A neutral missing oxygen atom (v_{O}) (next to 1 Ni and 2 Te) in NiTeO4 (Imma, No. 74) (24 atoms/cell) was studied in DFT-HSE06 (remark: not the ground state), where its calculated largest eigenvalue gap in the neighborhood of the Fermi level equals 2.691 eV, its calculated highest occupied to lowest unoccupied eigenvalue gap equals 2.691 eV, its cell spin magnetic moment equals 8 μB and its highest spin moment of any atom equals 1.724 μB.
Li substituting for Cu (next to 2 Cr and 10 Cu) in CrCu7 (Fm-3m) (1 in 28) was studied in DFT-PBEsol, where its DOS within ~0.4 eV of EF equals 0.388 states/eV per atom, its spin polarization near EF equals 0.31 %, its cell spin magnetic moment equals 15.93 μB and its highest spin moment of any atom equals 3.276 μB.
A sheet of TiCl2 (C2/m) (1 layer) was studied in EV93, where its ionisation energy equals 4.34 eV.
Within rigid-ion Morse (force field), SrCaAl2O5 (Cm) (remark: doubtful: the cell and its end members may not have kept one structure) is found to have an enthalpy of mixing ΔH_mix from the Ima2 end members Ca2Al2O5 and Sr2Al2O5 of 16.11 meV per atom.
Within r²SCAN0, Cd3InAlO6 (R3m) is found to have a calculated largest eigenvalue gap in the neighborhood of the Fermi level of 2.444 eV and a calculated highest occupied to lowest unoccupied eigenvalue gap of 2.444 eV.
The (10-11) facet of YTi6Sn4 (R-3m, No. 166) (9.6 Å thick layer) was studied in DFT-r2SCAN, where its work function Φ equals 3.85 eV.
A neutral Te vacancy (site 4 of 5) in Cd2Zn3Te5 (Cm) (30-atom cell) was studied in DFT-HSE06, where its average outward breathing displacement of the defect's nearest neighbours equals -0.073 Å and its maximum atomic displacement in the host lattice equals 1.140 Å.
The (11-20) facet of CsNaCd2Sb2 (P-3m1, No. 164) (4.8 Å thick layer) was studied in DFT (LDA), where its EA equals 3.03 eV.
The (100) facet of KFeAgF6 (C2, No. 5) (8.8 Å thick layer) was studied in optB88-vdW, where its calculated band-gap energy equals 0.17 eV.
Within DFT-r2SCAN, a neutral strontium-on-barium antisite defect (Sr_{Ba}) (site 2 of 4) in Ba9SrCa2 (P4/mmm, No. 123) (vs. pure elements, 24 atoms/cell) is found to have a defect formation energy of 0.04 eV.
Within DFT-PBEsol, a neutral missing iron atom (v_{Fe}) in La3Fe2Cu2Si4 (Immm, No. 71) (vs. pure elements, 33 atoms/cell) is found to have a defect formation energy of 1.47 eV.
Within TASK, the (110) facet of PtGaAl4 (I41/amd, No. 141) (4.2 Å thick layer) is found to have a calculated band-gap energy of 0.00 eV.